First-principles data

MgPbCdSnTe4 (space group P2/m, No. 10) by BEEF-vdW → atomic volume 32 Å³/atom
ScSb2 (space group I4/mcm, No. 140) by MACE-MPA-0 (machine-learned potential) → atomic volume 25 Å³/atom
In5PBi2Sb2 (space group R3m) by DFT (PBEsol) → atomic volume 34 Å³/atom
Ru2CoAl4 (space group R-3m, No. 166) by DFT (r2SCAN) → atomic volume 14 Å³/atom